## hydrogen interstitial in a-In2O3, simulation cell of 180 atoms, sample ID 7, Fermi level at the conduction band bottom, energies vs. ½H2
DFT (r2SCAN) results
remark: a learned potential made the glass; the activation energy is too high, to judge by measurements
ΔE_f(min) + ΔE_m(long-range) for charge state +1: -0.44 eV